Simulation summary

When an In atom (neighbours O at 2.06, 2.14, 2.20 and 2.21 Å; nearest metal Ga at 2.97 Å; 1.89 Å from the defect) with the most spin in its sphere at an O vacancy (charge +1; the missing O was bonded to 1 In and 2 Ga; nearest metals Ga at 1.8 Å, In at 1.9 Å, Ga at 2.9 Å, In at 3.0 Å and Zn at 3.3 Å) in amorphous oxide with a metal composition of In:Ga:Zn = 4:2:3 is calculated with HSE06 on r2SCAN geometries (remark: a learned potential made the glass; this form is never the stable one in HSE06), the net s spin on the atom (in its PAW sphere) is 0.107 electrons, the net p spin on the atom (in its PAW sphere) is 0.075 electrons and the net d spin on the atom (in its PAW sphere) is 0.008 electrons.
We ran a mean-field microkinetic model on optB88-vdW//rev-vdW-DF2 (worse than guessing on published processes) on Co2(CO)8/Al(CH3)3 thermal ALD of CoAl (Co2(CO)8 dosed first) on Al/Co-terminated CoAl(110) (doses: 10 Pa for 2 s then 100 Pa for 10 s, with 5 s purges) (remark: this model missed its lab check; growth from the precursor alone may be false; the model has no sink for the precursor's carbon, so any that stays limits growth; no growth of CoAl, with solid C favoured; that may be false, as this functional puts deposition too far uphill; not yet steady) and found that its net Al growth per cycle (100 °C) is 0.00 atoms/nm², its net Co growth per cycle (100 °C) is 0.010 atoms/nm², its net Al growth per cycle (300 °C) is 0.0056 atoms/nm², its net Co growth per cycle (300 °C) is 0.00 atoms/nm², its net Al growth per cycle (400 °C) is 0.038 atoms/nm² and its net Co growth per cycle (400 °C) is 0.00 atoms/nm².